{"formula": "baddeleyite-type HfO2", "case": "Y substituting for Hf neighboring Nb substituting for Hf, charge +1, spin 1/2, about C1 symmetry, nucleus: Hf with 7 O at 2.06 to 2.18 Å, 2.16 Å from the atom with the most spin", "xc": "HSE06", "remark": "the isotropic part lacks core polarization", "¹⁷⁷Hf Fermi contact hyperfine interaction [MHz]": -17.3, "¹⁷⁷Hf anisotropic hyperfine parameter b (A∥ = a + 2b) [MHz]": -0.70}